Calculated properties

| Formula | System | Method | Remark | log10 of the uptake selectivity for Ru(0001) over SiOCH (ratio of rates) at 250 °C | log10 of the uptake selectivity for Ru(0001) over SiOCH (ratio of rates) at 350 °C |
|---|---|---|---|---|---|
| clean Ru(0001) vs. SiOCH modelled as methylated a-SiO₂ with 2.8 Si-CH₃/nm² and 1.4 OH/nm² | initial uptake of bis(ethylcyclopentadienyl)ruthenium after the inhibitor aniline (100 Pa; a full layer wherever it stays), precursor partial pressure 10 Pa | transition-state theory on optB88-vdW//r2SCAN+rVV10 (no better than guessing on published processes) | r2SCAN+rVV10 missed its lab check on sticking probabilities; first steps on ideal surfaces, not a film's selectivity; one patch of a glass that a learned potential made; the slab may have a lower form; this approach missed its lab check on selectivity; uptake on Ru(0001) may be too high; uptake on SiOCH is rough | 14.7 | 12.3 |